DFT results

Formula & Symmetry & Method & Remark & Energy of mixing from NbPt2Al5 and TaPt2Al5 in the I4/mmm structure [meV/atom] \\
\hline
Al$_{10}$Pt$_4$NbTa & No. 65 & DFT (PBEsol) & doubtful: the cells may differ in a second way, such as a distortion that only some of them made, so their differences needn't come from the stated change & 4.637 \\